Calculated properties

Calculations on Mo$_3$Ta in Fm$\bar{3}$m with DFT-PBEsol yield an electron-phonon coupling constant λ of 0.326 and an electrons' mean free path at 300 K of 14.48 nm.

Calculations on MgTi2Sn in P4/mmm with DFT-r2SCAN yield a resistivity times mean free path, ρλ (in the basal plane) of 10.04 10⁻¹⁶ Ω m² and a resistivity times mean free path, ρλ (along c) of 13.39 10⁻¹⁶ Ω m².

With DFT-r2SCAN, we obtain for Fe$_2$CaBa$_3$O$_9$ in P$\bar{3}$m1 a largest spin moment on one atom of 2.389 μB.

Calculations on Al$_2$TiInSb$_4$ in I$\bar{4}$ with vdW-DF2 yield a calculated band gap of 0.00 eV.

With AK13, we obtain for Ca3AlO4F in I4/mcm (remark: doubtful) a hole mass (harmonic mean over directions) of 2.154 m_e.

Calculations on HfZrRh2As2 in R3m with GW (G0W0 from r2SCAN) yield a calculated band gap of 1.34 eV.

With DFT-PBEsol, we obtain for PtRhLaCa in Amm2 a bulk modulus of 78 GPa.

With r2SCAN-L, we obtain for PbRb$_2$Se$_2$O$_8$ in R$\bar{3}$m an electron effective mass of 0.66 electron masses.

Calculations on CdN$_6$ in C2 with DFT-HSE06 yield a calculated band gap of 3.37 eV.

Calculations on Zn$_2$Be$_2$STe$_3$ in Pmm2 with DFT-PBEsol yield a lowest optical phonon at the zone centre (negative if imaginary) of 47.91 cm⁻¹, a mean electronic relative permittivity of 7.788, a mean lattice thermal conductivity at 300 K of 11.34 W/(m K), a mean lattice thermal conductivity at 300 K with a single isotope of each element of 11.99 W/(m K) and a long-wavelength refractive index (mean over directions) of 2.791.

With DFT-PBEsol, we obtain for GaSi$_5$ in P$\bar{6}$m2 a lowest optical phonon at the zone centre (negative if imaginary) of -66.01 cm⁻¹.

Calculations on AlB2-type VB2 in P6/mmm (+3% shear strain between [0001] and [1-100]) with DFT-HSE06 yield a lowest optical phonon at the zone centre (negative if imaginary) of 462.4 cm⁻¹.